DFT results

TiVSi [P4/nmm] / MACE-MPA-0 (machine-learned potential) (remark: doubtful: the cell is unstable against strain in DFT) / B_0 138 GPa
Ta2MoWC3 [R3m] / PBEsol / B_0 313 GPa
LuCu2GaS4 [I-4] / PBEsol / B_0 80 GPa
Mg3Te2Se [Immm] / SevenNet-0 (machine-learned potential) / B_0 54 GPa
La2Y2TeSe3At4 [Cm] / rVV10 / B_0 25 GPa
Ga5AlSb6 [C222] / PBEsol / B_0 52 GPa
Ta4CP2N [P-3m1] / PET-OMat-S (machine-learned potential) / B_0 218 GPa
ZnLaPt2Al2 [P-3m1] / HSE06 / B_0 111 GPa